* free-standing (211) slab of antipolar orthorhombic (Pbca) Hf₀.₅Zr₀.₅O₂ with 5 cation layers, 4 NH-for-O substitution(s) per 90 Å² surface cell on each side, layer-by-layer Hf/Zr ordering, indices of the 10.0 × 5.2 × 5.1 Å bulk cell: r2SCAN+rVV10 (remark: not checked against measurements; sensitive to the arrangement of H) average metal–nitrogen bond distance for N bonded to 4 cations on the side with the higher vacuum level 2.14 Å, mean atoms-in-molecules (AIM) charge per N atom bonded to 4 cations at the face whose vacuum level lies higher -1.66 e, mean d(cation–NH) for NH bonded to 3 cations on the face with higher E_vac 2.29 Å, mean q_Bader of NH bound to 3 cations (face with higher E_vac) -1.25 e, mean d(cation–NH₂) for NH₂ bonded to 2 cations on the face with higher E_vac 2.29 Å, mean q_Bader of NH₂ bound to 2 cations (face with higher E_vac) -0.63 e